{"formula": "non-crystalline InGaZnO4", "case": "O atom (bonded to 2 In, 1 Ga and 1 Zn; 3.47 Å from the defect) at interstitial H (charge +1; as a hydroxyl; nearest metals Ga at 2.4 Å, Ga at 2.7 Å, Zn at 2.7 Å, Ga at 2.8 Å and Ga at 3.2 Å)", "xc": "DFT (r2SCAN)", "remark": "not checked against measurements; a learned potential made the glass; includes a lasting rearrangement of the glass; without the cell's charged background, about 0.2 eV higher per unit of positive charge; with the core hole its sign may differ", "ΔE_B(O 1s, initial state) with respect to the pristine-film O average [eV]": 0.03, "ΔE_B(O 1s, initial state) with respect to the same site in the defect-free cell [eV]": 0.32}